Crystal; Symmetry; System; Functional; Computed smallest direct gap [eV]
Sr3HfTi2O9; P4/mmm; at 4 GPa; r²SCAN0; 4.645